formula  case  functional  remark  result
vacuum-separated Hf$_{0.5}$Zr$_{0.5}$O$_2$ (001) slab containing 6 cation planes and constructed from the tetragonal structure (space group P42/nmc)  1 peroxo-type O adatom(s) per 26 Å² surface cell on each side, layer-by-layer Hf/Zr ordering, indices of the 3.6 × 3.6 × 5.2 Å bulk cell  one-shot HSE06 on r²SCAN+rVV10 orbitals and geometries  not checked against measurements; the k-mesh can miss a band edge  ionisation energy (mean of both faces) 8.26 eV; electron affinity (mean of both faces) 2.79 eV; theoretical band gap (counting any surface states) 5.47 eV
Pca2_1 ZrO$_2$ (011) slab in vacuum (8 cation layers)  P ∥ c, 3 H$_2$O(ads) per face and 1 H⁺ transferred (+ face → − face) per 38 Å² cell  one-shot HSE06 on r²SCAN+rVV10 orbitals and geometries  this method missed its lab check; some molecules are loosely bound and turn easily; sensitive to the arrangement of H; the k-mesh can miss a band edge  ionisation energy (from the bulk band edge, polarization's positive face) 7.24 eV; ionisation energy (from the bulk band edge, polarization's negative face) 7.45 eV
a free-standing (001) film of 10 cation layers cut from brookite (Pbca) TiO2  indexed on a 9.2 × 5.4 × 5.1 Å cell, bare  r²SCAN+rVV10  the same calculation in HSE06 missed its lab check; the k-mesh can miss a band edge  ionisation energy (from the bulk band edge, mean of both faces) 7.47 eV
isolated slab with 6 metal-atom layers built from bulk P21/c HfO$_2$ in the (-101) orientation  unpassivated  one-shot HSE06 on r²SCAN+rVV10 orbitals and geometries  not checked against measurements; the k-mesh can miss a band edge  ionisation energy (mean of both faces) 7.55 eV; electron affinity (mean of both faces) 1.51 eV; theoretical band gap (counting any surface states) 6.04 eV
a free-standing (100) film of 4 cation layers cut from rock salt (Fm-3m) GaN  bare  one-shot HSE06 on r²SCAN+rVV10 orbitals and geometries  not checked against measurements; the k-mesh can miss a band edge  ionisation energy (mean of both faces) 5.28 eV; electron affinity (mean of both faces) 3.84 eV; theoretical band gap (counting any surface states) 1.44 eV
Pca2_1 Hf$_{0.5}$Zr$_{0.5}$O$_2$ (001) slab in vacuum (6 cation layers)  polar axis c, Hf and Zr in alternate planes, 1×2 cell, with 2 × (OH⁻ added on the positive face and H⁺ added on the negative face), doped with 1 Si for Hf per 53 Å² cell, dopants in the outermost cation layer at the polarization's negative face  one-shot HSE06 on r²SCAN+rVV10 orbitals and geometries  not checked against measurements; includes a lasting rearrangement of the host; sensitive to the arrangement of H; the k-mesh can miss a band edge  ionisation energy (polarization's positive face) 7.54 eV; ionisation energy (polarization's negative face) 7.92 eV; electron affinity (polarization's positive face) 2.19 eV; electron affinity (polarization's negative face) 2.57 eV; theoretical band gap (counting any surface states) 5.35 eV
(001) slab in vacuum with 6 cation layers cleaved from bulk θ-Al$_2$O$_3$ (space group C2/m)  planes indexed in a 11.8 × 2.9 × 5.6 Å lattice, (2×1) surface mesh, loading of 2 HF/34 Å² on each face  r²SCAN+rVV10  not checked against measurements; sensitive to the arrangement of H; the k-mesh can miss a band edge  ionisation energy (mean of both faces) 8.29 eV; electron affinity (mean of both faces) 2.49 eV; theoretical band gap (counting any surface states) 5.80 eV
freestanding MgO thin film with (110) surfaces and 10 cation layers derived from the Fm-3m rocksalt structure  2×2 cell, with 1 × (O replaced by 2 F) on each face per 50 Å² cell  r²SCAN+rVV10  not checked against measurements; the k-mesh can miss a band edge  ionisation energy (mean of both faces) 5.78 eV; electron affinity (mean of both faces) 2.57 eV; theoretical band gap (counting any surface states) 3.21 eV
a free-standing (100) film of 8 cation layers cut from cubic (fluorite, Fm-3m) CeO2  bare  one-shot HSE06 on r²SCAN+rVV10 orbitals and geometries  this method missed its lab check; the k-mesh can miss a band edge  ionisation energy (from the bulk band edge, mean of both faces) 8.12 eV